DFT results

Within r²SCAN+rVV10, Cs₂Ag₃BH₄ (R3m, No. 160) is found to have a ρ_calc of 4.63 g cm⁻³, a formation energy with respect to competing phases of 44 meV/atom, an energy of cohesion of 2.91 eV atom⁻¹ and an electronic DOS g(EF) of 0.16 per eV per atom.

Mg₃Sb (Pm-3m, No. 221) was studied in r²SCAN, where its heat of formation equals -0.19 eV atom⁻¹.